| crystal | symmetry | functional | interband ε2 (3 eV) | interband ε2 (5 eV) |
|---|---|---|---|---|
| Mg13Ir | C2/m | r2SCAN | 7.0 | 1.7 |